First-principles data

[MACE-MPA-0 (machine-learned potential)] BaCu₄P₂ in Cmmm: shear modulus (Hill average) = 30.64 GPa, Young's modulus (Hill average) = 79.34 GPa, Poisson's ratio (Hill average) = 0.295, longitudinal speed of sound in a polycrystal = 4.183 km/s, transverse speed of sound in a polycrystal = 2.256 km/s, elastic Debye temperature = 286.8 K
[MACE-MPA-0 (machine-learned potential)] Al₄InP₃Se₃ in Pmm2 (remark: without LO-TO splitting): highest zone-center phonon frequency = 429 cm-1
[HSE06] V₆IrAu in Pm3̄: Poisson's ratio (Hill average) = 0.290, longitudinal speed of sound in a polycrystal = 6.048 km/s, transverse speed of sound in a polycrystal = 3.289 km/s, elastic Debye temperature = 457.6 K
[PET-MAD-S 1.6 (machine-learned potential)] Pb4GeSn3 in Amm2, -1.6% biaxial strain in the (010) plane: energy relative to the unstrained cell = 3.968 meV/atom, mean in-plane stress, positive in tension = -1.101 GPa
[r2SCAN] Hf2TaTi3N6 in R32: volume = 10.4 Å³/atom
[r2SCAN] LuSbO₂ in C2/m: density of states within about 0.4 eV of the Fermi level = 0.177 states/eV per atom, highest zone-centre vibration of the computed cell = 575.2 cm⁻¹
[BLYP] titanium orthosilicate in Cmmm, +3% shear strain between [010] and [001]: energy relative to the unstrained cell = 3.000 meV/atom, shear stress = 3.298 GPa
[r2SCAN+D3(BJ)] HgGaSTe in P3̄m1 (remark: without LO-TO splitting): highest zone-center phonon frequency = 352 cm-1
[EV93] BaSrZrS₄ in P2₁/m, on the lattice of BaSrTiS4: calculated band gap = 2.75 eV
[MS2] CaLiYIn in F4̄3m (remark: doubtful: it includes the strain energy of another functional's geometry): formation energy = -0.32 eV/atom
[HSE06] KAgHfF₆ in P312: formation energy = -3.14 eV/atom
[PBEsol] Sc₃CoAl₃Sn₂ in P6̄2m, on the lattice of Sc3CoAl3Ge2: density of states within about 0.2 eV of the Fermi level = 0.298 states/eV per atom